Calculated properties

compound & symmetry & system & functional & remark & ΔEf [eV] \\
\hline
Pt₂S₂SeTe & P3m1, no. 156 & neutral S-site vacancy (V_S) (site 4 of 4), 36-atom supercell, elemental reference states & rVV10 & - & 1.37 \\
Mg3Hf3Zr & P63/m & neutral Zr-on-Mg antisite, 28-atom cell, from the pure elements & HSE06 & doubtful: it includes the strain energy of another functional's geometry & -0.07 \\
Na₄MgSi₂Se₆ & C2, no. 5 & neutral Mg-on-Na antisite defect (Mg_Na) (site 3 of 4), 26-atom supercell, elemental reference states & HSE06 & doubtful: it includes the strain energy of another functional's geometry & 1.98 \\
HfZr₃WC₅ & R3m, no. 160 & neutral Hf-on-Zr antisite defect (Hf_Zr) (site 2 of 3), 30-atom supercell, elemental reference states & LDA & doubtful: it includes the strain energy of another functional's geometry & -0.19 \\
CsInVCl₆ & P312, no. 149 & neutral Cl-site vacancy (v_Cl), 27-atom supercell, elemental reference states & HSE06 & not the ground state; doubtful: it includes the strain energy of another functional's geometry & 3.45 \\
CsNa₂SbSe₄ & I4̄2m, no. 121 & neutral Cs-site vacancy (V_Cs), 32-atom supercell, elemental reference states & HSE06 & doubtful: it includes the strain energy of another functional's geometry & 4.38 \\
WSSe & Pnma, no. 62 & neutral W-site vacancy (V_W), 24-atom supercell, elemental reference states & LDA & doubtful: it includes the strain energy of another functional's geometry & 5.33 \\
Ca₆LaTe₈ & I4/mmm, no. 139 & neutral Te-site vacancy (V_Te) (6-fold site), 30-atom supercell, elemental reference states & PET-OMAD-S (machine-learned potential) & - & 1.93 \\
Y₃NbFe₈ & Cm, no. 8 & neutral Nb-on-Fe antisite defect (Nb_Fe) (site 1 of 4), 36-atom supercell, elemental reference states & r2SCAN & - & 0.63 \\
V₃Cr₅ & P4/mmm, no. 123 & neutral O interstitial defect (Oᵢ), chromium-rich, 32 atoms/cell & r2SCAN & - & -1.33 \\
Sc₆Sn₂N & Fm3̄m, no. 225 & neutral Sn self-interstitial (Snᵢ), 36-atom supercell, elemental reference states & r2SCAN+SOC & doubtful: it includes the strain energy of another functional's geometry & 2.55 \\
Ti2FeCoSb2 & I-42d & neutral Fe-on-Co antisite, 24-atom cell, from the pure elements & MACE-MPA-0 (machine-learned potential) & - & 0.80 \\
LiSc₂NbO₆ & R3, no. 146 & neutral Nb-site vacancy (V_Nb), 40-atom supercell, elemental reference states & r2SCAN & - & 16.99 \\
La₃Pd₄ & R3̄, no. 148 & neutral Pd-site vacancy (V_Pd) (site 1 of 3), palladium-rich, 28 atoms/cell & r2SCAN & - & 1.44 \\
Pd₅HgP & P4/mmm, no. 123 & neutral Hg-site vacancy (V_Hg), 28-atom supercell, elemental reference states & HSE06 & doubtful: it includes the strain energy of another functional's geometry & 2.47 \\
TaNb₂Fe₈Al & P3m1, no. 156 & neutral Nb-site vacancy (V_Nb) (next to 1 Al, 12 Fe and 3 Ta), 36-atom supercell, elemental reference states & PET-OMat-S (machine-learned potential) & - & 2.94 \\